WMoSeTe3 (space group P3m1), neutral Cu interstitial, 24-atom cell, from the pure elements by PET-OMat-S (machine-learned potential) (remark: doubtful: it includes the strain energy of another functional's geometry) → defect formation energy 1.55 eV
Ca3AsCl3 (space group Pm-3m, no. 221), neutral Cl monovacancy, 28-atom cell, from the pure elements by MACE-MPA-0 (machine-learned potential) → defect formation energy 4.39 eV
In4GaSb5 (space group I-4m2), (100) surface, 7.0 Å film by DFT (r2SCAN) → surface energy 0.49 J/m²
In4AlAs5 (space group Cm), neutral In vacancy (site 2 of 4), 30-atom cell by PW91 (remark: doubtful: the moment doesn't fit the electron count, so bands are partly filled on this k-mesh) → calculated gap between filled and empty levels 0.000 eV
β-Li2SO4 (space group P21/c) by DFT-PBE → calculated band gap 6.09 eV
SnHfS4 (space group Imma, no. 74) by PET-OMAD-S (machine-learned potential) → shear modulus (Hill average) 29.09 GPa, Young's modulus (Hill average) 71.35 GPa, Poisson's ratio (Hill average) 0.226, longitudinal speed of sound in a polycrystal 3.978 km/s, transverse speed of sound in a polycrystal 2.366 km/s, elastic Debye temperature 275.6 K
wurtzite indium antimonide (space group P6_3mc, no. 186) by PET-OMat-S+D3(BJ) (machine-learned potential) → energy of formation -0.03 eV per atom [experimental value: InSb (F-43m): formation enthalpy -30.5 kJ/mol (298.15 K)]
VNbO4 (space group F222, no. 22) by SCAN → density of states within about 0.4 eV of the Fermi level 0.259 states/eV per atom, spin polarisation near the Fermi level 81.99 %, largest spin moment on one atom 1.742 μB
Ti2SnO6 (space group C2, no. 5), neutral interstitial Li, 36-atom cell by hybrid DFT (HSE06) → calculated widest gap near the Fermi level 3.605 eV, calculated gap between filled and empty levels 1.246 eV, net spin moment of the cell 1 μB, largest spin moment on one atom 0.106 μB
Ge3Si (space group Imm2), (010) surface, 6.5 Å film, hydrogen-capped by DFT-PBE → ionization potential 4.48 eV
Pt2SnTiS2Se6 (space group Cm, no. 8) by LAK (remark: doubtful: it includes the strain energy of another functional's geometry) → energy of mixing from SnPtSSe3 and TiPtSSe3 in the C2/m structure 9.346 meV/atom
(110)-oriented CoMn surface (space group Pm-3m, no. 221), 4.0 Å film by DFT (r2SCAN) (remark: doubtful: it includes the strain energy of another functional's geometry) → surface energy 2.67 J/m²
(110)-oriented CuBS2 surface (space group I-42d, no. 122), 3.5 Å film by PET-MAD-S 1.6 (machine-learned potential) → surface energy 0.27 J/m²
Hg2AsI (space group R3m, no. 160), substitutional Ge impurity at the As site, 1 in 7 by SevenNet-0 (machine-learned potential) → substitution energy 0.40 eV
BN (space group Fmm2), sheet, 1 layer by revPBE → electron affinity 1.06 eV [experimental value: BN (cubic, F-43m): electron affinity -0.3 eV]
(010)-oriented NbTaAs4 surface (space group Cm, no. 8), 5.1 Å film by DFT (r2SCAN) → work function 4.49 eV